DFT results

[optB88-vdW] IrNi₇ (Fm3̄m): formation energy = 0.02 eV/atom
[GGA-PBEsol] MnFe₂Ni (P4/mmm), under biaxial strain of +1.6% in the (001) plane (remark: doubtful): volume = 10.7 Å³/atom
[r²SCAN] Zr₄N₂SbS (P6̄m2): volume = 16.2 Å³/atom
[WC] Fe₃GaTl₂ (P4/mmm) (remark: doubtful): electronic density of states near the Fermi level (within about 0.2 eV) = 0.998 states/eV per atom, spin polarization around the Fermi energy = -68.50 %